ZnGaON (P3m1) / HSE06 / calculated E_gap 2.36 eV